DFT results

V_O with added N near the a-HfO2/a-SiO2 interface, distance from interface 1 into the amorphous HfO2: 0.3 Å by HISS (remark: one site in one model; not checked against measurements) -> binding energy of N relative to a free N atom (positive if bound), charge state +1 before and after binding 4.06 eV, binding energy of N relative to a free N atom (positive if bound), charge state 0 before and after binding 4.93 eV, detachment energy of nitrogen as a free atom when the Fermi level lies at the conduction band edge of amorphous HfO2 9.06 eV